Computed values

* CH<sub>3</sub>CH<sub>2</sub>CH* dissociating to CH<sub>3</sub>CH<sub>2</sub>C* + H* on Al/Cu-terminated θ-CuAl<sub>2</sub>(101): optB88-vdW//rev-vdW-DF2 (remark: not checked against measurements) reaction energy (each species adsorbed separately) 0.41 eV
* the reaction H2O* + O* → 2 OH* on Rh(100): r²SCAN+rVV10//rev-vdW-DF2 (remark: not checked against measurements) reaction energy (each species adsorbed separately) -0.41 eV
* reaction SiH2I2* → SiH2I* + I* on Si-terminated CoSi2(111) precovered with 2.7 Me-amd per nm², 1.49 nm² cell, Me-amd: N,N'-dimethylacetamidinate: optB88-vdW//rev-vdW-DF2 (remark: not checked against measurements; the layer rearranges into a lower form than its reference; an adsorbed state may be short-lived; the layer has a lower arrangement that the search missed) reaction energy (each species adsorbed separately) -1.65 eV
* elementary step *CH<sub>3</sub>CCHCCH<sub>2</sub> → *CH<sub>3</sub>CCHCCH + *H over Sc/Si-terminated ScSi(010) (lattice parameters ordered c < a < b): optB88-vdW//rev-vdW-DF2 (remark: not checked against measurements) reaction energy (each species adsorbed separately) -0.03 eV
* Si(100)-(2×1), with one Cl on each dimer atom, etch step (*Si)2(*SiCl)SiCl + Cl(g) → (*Si)2SiCl2 + *SiCl• (Cl• breaking the Si-Si dimer bond; biaxially strained by +2%), 1.23 nm² cell: r²SCAN+rVV10 (remark: not checked against measurements; the product isn't quite the equation's; without the halogen atom's spin-orbit coupling) reaction energy (from the separated reactants to the product, at the best site found) -1.89 eV
* the reaction SiH4* → SiH3* + H* on Si-terminated HfSi(210) (axes b < c < a): optB88-vdW//rev-vdW-DF2 (remark: not checked against measurements) reaction energy (each species adsorbed separately) 0.04 eV
* step in which adsorbed cyclo[CH<sub>2</sub>CH<sub>2</sub>CHCHCH<sub>2</sub>CHCHCH] gives up H to the Al/Cu-terminated η2-CuAl(001) surface (axes b < c < a), leaving cyclo[CH<sub>2</sub>CH<sub>2</sub>CHCHCHCHCHCH]*: RPBE//rev-vdW-DF2 (remark: not checked against measurements) reaction energy (each species adsorbed separately) -0.17 eV
* reaction Hf(CH3O)(MeCp)(CH3)* → Hf(CH3O)(CH3)* + (MeCp)* on Hf/N-terminated HfN(100): r²SCAN+rVV10//rev-vdW-DF2 (remark: this method puts whole depositions too far uphill) reaction energy (each species adsorbed separately) 0.60 eV
* W(110) at a terrace loading of 0.9 F/nm², etch step *WO2F + *F → WO2F2(g) (the W is an adatom, and takes F from the terrace), in-plane supercell area: 1.13 nm2: RPBE//r²SCAN+rVV10 (remark: not checked against measurements) reaction energy (to the adsorbed products, before desorption) -0.02 eV, desorption energy of the gaseous product 2.51 eV
* loss of one H atom from adsorbed CH<sub>3</sub>OH to the surface, forming CH<sub>2</sub>OH* and H*, on Al-terminated NiAl(100): optB88-vdW//rev-vdW-DF2 (remark: not checked against measurements) reaction energy (each species adsorbed separately) -0.71 eV
* *N<sub>2</sub>O → *NO + *N on CO*-precovered Ru(0001), 9.8 CO* nm⁻², periodic surface cell of 1.02 square nanometres: rev-vdW-DF2 (remark: not checked against measurements) reaction energy (each species adsorbed separately) -1.67 eV
* bond scission in adsorbed SiCl<sub>2</sub>F<sub>2</sub> yielding SiClF<sub>2</sub>* + Cl* on the Ni/Si termination of NiSi(010) (Miller indices for b < a < c): RPBE//rev-vdW-DF2 (remark: not checked against measurements) reaction energy (each species adsorbed separately) -0.68 eV
* splitting of Ti(CH<sub>3</sub>)Cl* into TiCl* + CH<sub>3</sub>* on the mixed silicon/titanium-terminated Ti<sub>5</sub>Si<sub>3</sub>(0001) surface: rev-vdW-DF2 (remark: this method puts whole depositions too far uphill; the program warned about an electronic state) reaction energy (each species adsorbed separately) -0.59 eV
* hydroxylated m-HfO<sub>2</sub>(-111) slab carrying 2.3 terminal OH and 2.3 bridging OH groups per square nanometre, reaction O-H* + O-Mg(C5H5)* → (O)2Mg* + CpH (later ligand exchange; following O-H* + MgCp2 → O-Mg(C5H5)* + CpH; the grafted Mg is bonded to two O and one OH of the surface), computational cell spanning 1.31 nm^2: r²SCAN+rVV10 (remark: not checked against measurements) reaction energy (to the separated products) 2.54 eV, reaction energy (to the adsorbed products, before desorption) 1.24 eV, desorption energy of the gaseous product 1.30 eV
* splitting of surface-bound SiFN(CH<sub>3</sub>)<sub>2</sub> into surface-bound SiN(CH<sub>3</sub>)<sub>2</sub> and one fluorine adatom on the molybdenum/silicon-terminated (110) face of tetragonal MoSi<sub>2</sub>: RPBE//rev-vdW-DF2 (remark: not checked against measurements) reaction energy (each species adsorbed separately) 0.62 eV
* the reaction Ta(CH3O)5(NH3)* → Ta(CH3O)5* + NH3* on N-terminated ε-TaN(10-11): RPBE//rev-vdW-DF2 (remark: this method puts whole depositions too far uphill) reaction energy (each species adsorbed separately) -1.47 eV